First-principles data

formula & case & functional & remark & result \\
\hline
low-density non-crystalline InGaZnO4 (mass density 4.75 g/cm³) & O atom (neighbours Ga at 1.94 Å (which has 4 O), Zn at 2.07 Å (4 O), In at 2.08 Å (4 O), Zn at 2.18 Å (4 O)), defect-free, melt-quenched sample 8 & HSE06 ΔSCF on r2SCAN geometries & not checked against measurements; a learned potential made the glass & core-level O 1s binding-energy shift (relative to its element's mean in the defect-free film) 0.54 eV \\
OH-terminated amorphous SiO2 (4.1 OH nm⁻²) & O atom (in H3OSi; bonded to H and Si; accepting an H bond from O, donating an H bond to O) of the adsorbed product of the step O-SiH2I* + H2O → O-SiH2(OH)* + HI (earlier: SiH2I2 binds at O-H and loses I as HI), adsorption density 0.69 nm⁻² & r2SCAN ΔSCF on r2SCAN+rVV10 geometries & not checked against measurements; one small patch, and a learned potential made the glass; the surface is metastable, as it has a lower form; the product may have lower forms & core-level O 1s binding-energy shift (relative to O bonded to 2 H in gaseous H2O) -1.52 eV; initial-state part of the O 1s shift (relative to O bonded to 2 H in gaseous H2O) 0.62 eV; final-state (screening) part of the O 1s shift (relative to O bonded to 2 H in gaseous H2O) -2.14 eV \\